{"compound": "Ta3As2P", "space_group": "Imm2", "method": "MACE-MPA-0 (machine-learned potential)", "wavenumber of the lowest-lying optical phonon at the Brillouin zone centre (negative if imaginary) [cm^-1]": 92.69}
{"compound": "InAlO3", "space_group": "Cc", "method": "GGA-PBE", "wavenumber of the lowest-lying optical phonon at the Brillouin zone centre (negative if imaginary) [cm^-1]": 100.3}
{"compound": "CoNi2Al3", "space_group": "P2_1/m", "method": "MEAM (force field)", "remark": "doubtful: it relaxed to a cell whose proportions differ from the given one's by over 8%", "wavenumber of the lowest-lying optical phonon at the Brillouin zone centre (negative if imaginary) [cm^-1]": 87.75}
{"compound": "NiAgAl2", "space_group": "R-3m", "method": "WC", "wavenumber of the lowest-lying optical phonon at the Brillouin zone centre (negative if imaginary) [cm^-1]": 74.69}
{"compound": "Ca4PAsI2", "space_group": "C2/m", "method": "GGA-PBE", "wavenumber of the lowest-lying optical phonon at the Brillouin zone centre (negative if imaginary) [cm^-1]": 51.80}
{"compound": "CaInAl2As", "space_group": "P3m1", "method": "GGA-PBE", "wavenumber of the lowest-lying optical phonon at the Brillouin zone centre (negative if imaginary) [cm^-1]": 51.32}
{"compound": "In3Al2P4Sb", "space_group": "Cm", "method": "GGA-PBEsol", "wavenumber of the lowest-lying optical phonon at the Brillouin zone centre (negative if imaginary) [cm^-1]": 36.80}
{"compound": "W2MoGe3Si3", "space_group": "Cm", "method": "PET-MAD-S 1.6 (machine-learned potential)", "wavenumber of the lowest-lying optical phonon at the Brillouin zone centre (negative if imaginary) [cm^-1]": 149.7}
{"compound": "InGaAlAs3", "space_group": "Cm", "method": "PET-OMAD-S+D3(BJ) (machine-learned potential)", "wavenumber of the lowest-lying optical phonon at the Brillouin zone centre (negative if imaginary) [cm^-1]": 52.62}
{"compound": "Hg2ZnTe3", "space_group": "Imm2", "method": "PET-OMat-S (machine-learned potential)", "wavenumber of the lowest-lying optical phonon at the Brillouin zone centre (negative if imaginary) [cm^-1]": 24.82}
{"compound": "AlBAsSb", "space_group": "R3m", "method": "SevenNet-0 (machine-learned potential)", "remark": "doubtful: it relaxed to a cell whose proportions differ from the given one's by over 8%", "wavenumber of the lowest-lying optical phonon at the Brillouin zone centre (negative if imaginary) [cm^-1]": 70.58}
{"compound": "Hf2TiSnS8", "space_group": "Cm", "method": "PET-MAD-S 1.6+D3(BJ) (machine-learned potential)", "wavenumber of the lowest-lying optical phonon at the Brillouin zone centre (negative if imaginary) [cm^-1]": 43.92}
{"compound": "ordered Mg0.2Cd0.8Se", "space_group": "I-4m2", "method": "MACE-MPA-0 (machine-learned potential)", "wavenumber of the lowest-lying optical phonon at the Brillouin zone centre (negative if imaginary) [cm^-1]": 34.68}
{"compound": "Cd2Hg3ZnTe6", "space_group": "Cm", "method": "MACE-MPA-0 (machine-learned potential)", "wavenumber of the lowest-lying optical phonon at the Brillouin zone centre (negative if imaginary) [cm^-1]": 24.70}
{"compound": "MnS2", "space_group": "P-1", "method": "PBE+D3(BJ)", "wavenumber of the lowest-lying optical phonon at the Brillouin zone centre (negative if imaginary) [cm^-1]": 174.1}
{"compound": "LiPbOI", "space_group": "C2/m", "method": "MACE-MPA-0 (machine-learned potential)", "wavenumber of the lowest-lying optical phonon at the Brillouin zone centre (negative if imaginary) [cm^-1]": 35.15}
{"compound": "TiNbSi4", "space_group": "F222", "method": "PET-MAD-S 1.6 (machine-learned potential)", "wavenumber of the lowest-lying optical phonon at the Brillouin zone centre (negative if imaginary) [cm^-1]": 199.8}
{"compound": "Li2AuP", "space_group": "P63/mmc", "method": "PET-OMat-S (machine-learned potential)", "wavenumber of the lowest-lying optical phonon at the Brillouin zone centre (negative if imaginary) [cm^-1]": -62.66}
{"compound": "Ga2AlPSb2", "space_group": "P3m1", "method": "PET-OMAD-S (machine-learned potential)", "wavenumber of the lowest-lying optical phonon at the Brillouin zone centre (negative if imaginary) [cm^-1]": 40.66}
{"compound": "Mo3S4Te2", "space_group": "Cm", "method": "MACE-MPA-0+D3(BJ) (machine-learned potential)", "wavenumber of the lowest-lying optical phonon at the Brillouin zone centre (negative if imaginary) [cm^-1]": 95.65}
{"compound": "ordered Sc0.5In0.5N", "space_group": "P4/mmm", "method": "PET-MAD-S 1.6 (machine-learned potential)", "wavenumber of the lowest-lying optical phonon at the Brillouin zone centre (negative if imaginary) [cm^-1]": 169.5}
{"compound": "Ga2Al2SiO8", "space_group": "C2/m", "method": "GGA-PBEsol", "wavenumber of the lowest-lying optical phonon at the Brillouin zone centre (negative if imaginary) [cm^-1]": 156.5}
{"compound": "NbW2Si6", "space_group": "C2/m", "method": "PET-OMAD-S (machine-learned potential)", "wavenumber of the lowest-lying optical phonon at the Brillouin zone centre (negative if imaginary) [cm^-1]": 152.7}
{"compound": "Ru2Ni", "space_group": "P-3m1", "method": "AM05", "wavenumber of the lowest-lying optical phonon at the Brillouin zone centre (negative if imaginary) [cm^-1]": 105.8}
{"compound": "Li2AgP", "space_group": "P63/mmc", "method": "PET-OMat-S (machine-learned potential)", "wavenumber of the lowest-lying optical phonon at the Brillouin zone centre (negative if imaginary) [cm^-1]": 45.21}
{"compound": "MgGeO3", "space_group": "C2/m", "method": "SevenNet-l3i5+D3(BJ) (machine-learned potential)", "wavenumber of the lowest-lying optical phonon at the Brillouin zone centre (negative if imaginary) [cm^-1]": 132.6}
{"compound": "In2AlNP2", "space_group": "P3m1", "method": "MACE-MPA-0 (machine-learned potential)", "wavenumber of the lowest-lying optical phonon at the Brillouin zone centre (negative if imaginary) [cm^-1]": 58.05}
{"compound": "RuNiGeSi", "space_group": "P2_1", "method": "PET-OMat-S (machine-learned potential)", "wavenumber of the lowest-lying optical phonon at the Brillouin zone centre (negative if imaginary) [cm^-1]": 114.3}
{"compound": "Pd2GeSi", "space_group": "Pmn21", "method": "SevenNet-l3i5 (machine-learned potential)", "wavenumber of the lowest-lying optical phonon at the Brillouin zone centre (negative if imaginary) [cm^-1]": 62.16}
{"compound": "ordered KCl0.6Br0.4", "space_group": "Immm", "method": "GGA-PBEsol", "wavenumber of the lowest-lying optical phonon at the Brillouin zone centre (negative if imaginary) [cm^-1]": 46.44}
{"compound": "ordered Sb2Se0.5Te2.5", "space_group": "C2/m", "method": "PET-OMat-S+D3(BJ) (machine-learned potential)", "wavenumber of the lowest-lying optical phonon at the Brillouin zone centre (negative if imaginary) [cm^-1]": 44.87}
{"compound": "Ni2GaBi", "space_group": "Pmc2_1", "method": "GGA-PBEsol", "wavenumber of the lowest-lying optical phonon at the Brillouin zone centre (negative if imaginary) [cm^-1]": 57.51}